When AuScO2 (R-3m) is calculated with r2SCAN, of the electrons alone, at long wavelengths, the refractive index is 2.574 and the birefringence is 0.269.
We ran r2SCAN, of the electrons alone, at long wavelengths on BiGeSbO6 (P312, No. 149) and found that its refractive index is 2.152 and its birefringence is 0.000.
We ran r2SCAN, of the electrons alone, at long wavelengths on ZnHfF6 (P4_2/m, No. 84) and found that its refractive index is 1.619 and its birefringence is 0.005.
We ran r2SCAN, of the electrons alone, at long wavelengths on FeSbSe (P21/c) and found that its refractive index is 4.866 and its birefringence is 0.125.
When NaLuGeO4 (Pnma) is calculated with r2SCAN, of the electrons alone, at long wavelengths, the refractive index is 1.768 and the birefringence is 0.042.
We ran r2SCAN, of the electrons alone, at long wavelengths on Na2PdSe2 (Cmc2_1, No. 36) and found that its refractive index is 2.698.
We ran r2SCAN, of the electrons alone, at long wavelengths on Sr4Cl5F3 (Pm, No. 6) and found that its refractive index is 1.675 and its birefringence is 0.017.
When NbBO4 (I41/amd) is calculated with r2SCAN, of the electrons alone, at long wavelengths, the refractive index is 2.338 and the birefringence is 0.013.
We ran r2SCAN, of the electrons alone on KSnAs (P6_3mc, No. 186) and found that its refractive index is 2.969.
We ran r2SCAN, of the electrons alone, at long wavelengths on CaZn2P2 (P-3m1, No. 164) and found that its refractive index is 3.107 and its birefringence is 0.071.
We ran r2SCAN, of the electrons alone, at long wavelengths on Be2VO3F3 (C2, No. 5) and found that its refractive index is 1.628 and its birefringence is 0.138.
We ran r2SCAN, of the electrons alone, at long wavelengths on LiLa2SbO6 (P21/c) and found that its refractive index is 2.036 and its birefringence is 0.035.
When In(SH)S (Pmn21) is calculated with r2SCAN, of the electrons alone, at long wavelengths, the refractive index is 2.345 and the birefringence is 0.163.
We ran r2SCAN, of the electrons alone, at long wavelengths on LaOI (lanthanum oxide iodide) (P4/nmm, No. 129) and found that its refractive index is 2.068 and its birefringence is 0.168.
We ran r2SCAN, of the electrons alone, at long wavelengths on KNO3 (nitrate of potash) (P6_322, No. 182) and found that its refractive index is 1.402 and its birefringence is 0.147. As measured, KNO3 (Pnma) has a refractive index of 1.335 (at 589 nm, lower of two listed indices). As measured, KNO3 (niter, Pnma) has a size of the birefringence of 0.172 (single crystal, at 589 nm).
When Na3NbO4 (C2/m) is calculated with r2SCAN, of the electrons alone, at long wavelengths, the refractive index is 1.873 and the birefringence is 0.340.